Simulation summary

formula, case, method, remark, "log10(θ) at adsorption-desorption equilibrium for the intact molecule, 250 °C, reactions ignored"
"methylated amorphous SiO2 (a model of SiOCH), with 2.8 Si-CH3 and 1.4 OH per nm²", "(dimethylamino)dimethyl(3,3,3-trifluoropropyl)silane adsorbed, 1.45 nm² cell, gas at 10 Pa", transition-state theory on rev-vdW-DF2//r²SCAN+rVV10, not checked against measurements; one patch of a glass that a learned potential made; the slab may have a lower form, -7.1